Calculated properties

Q: What does r2SCAN+rVV10 give for the polar Pca2₁ phase of ZrO2 with 6.25 cat.% Ti (biaxially strained (+3%) (111) film, single Zr30Ti2O64 SQS, coherent polarization reversal by exchange of the polar and nonpolar spacer layers) (remark: the polar phase is strongly distorted; another path to the same state is lower)?
A: The volume per cation site at the transition state is 36.14 Å^3 and the calculated VBM–CBM gap (at the transition state) is 3.85 eV.

Q: What does r2SCAN+rVV10 give for polar orthorhombic (Pca21) HfO2 ((101) film at -3% biaxial strain)?
A: The cell volume normalized per cation site is 31.99 Å^3, the average anion off-centring along the polar direction, relative to the fluorite sites is 0.305 Å and the in-plane film stress, averaged over the two in-plane directions (tensile > 0) is -13.6 GPa.